{"compound": "anosovite-type Ta3N5", "system": "point defect Cu_i", "method": "DD-RSH-CAM", "Cu–N nearest-neighbour bond length for charge +2 [Å]": 1.93, "Cu–N nearest-neighbour bond length for charge +1 [Å]": 1.98}
{"compound": "YAl3N4", "space_group": "Cm", "system": "Cu on Al's site, an ordered alloy, on the 2a site with 4 N neighbours at a mean 1.96 Å", "method": "r²SCAN", "Cu–N nearest-neighbour bond length for charge +4 [Å]": 1.85, "Cu dopant offset from the lattice site at q = +4 [Å]": 0.76, "Cu–N nearest-neighbour bond length for charge +3 [Å]": 1.86, "Cu dopant offset from the lattice site at q = +3 [Å]": 0.64, "Cu–N nearest-neighbour bond length for charge -1 [Å]": 1.94, "Cu dopant offset from the lattice site at q = -1 [Å]": 0.54}
{"compound": "hexagonal BN", "system": "Cu on B's site", "method": "DD-RSH-CAM", "Cu–N nearest-neighbour bond length for charge +1 [Å]": 1.83, "Cu dopant offset from the lattice site at q = +1 [Å]": 1.20, "Cu–N nearest-neighbour bond length for charge 0 [Å]": 1.80, "Cu dopant offset from the lattice site at q = 0 [Å]": 1.00, "Cu–N nearest-neighbour bond length for charge -1 [Å]": 1.81, "Cu dopant offset from the lattice site at q = -1 [Å]": 1.02}
{"compound": "wurtzite GaN", "space_group": "P63mc", "system": "Cu on Ga's site", "method": "r²SCAN", "Cu–N nearest-neighbour bond length for charge +1 [Å]": 1.95, "Cu dopant offset from the lattice site at q = +1 [Å]": 0.01, "Cu–N nearest-neighbour bond length for charge 0 [Å]": 1.96, "Cu dopant offset from the lattice site at q = 0 [Å]": 0.05, "Cu–N nearest-neighbour bond length for charge -1 [Å]": 1.98, "Cu dopant offset from the lattice site at q = -1 [Å]": 0.03}